Rb2FeBr4 (space group I4/mmm, #139)
functional: MACE-MPA-0 (machine-learned potential)
remark: not the ground state
E_f: -1.31 eV/atom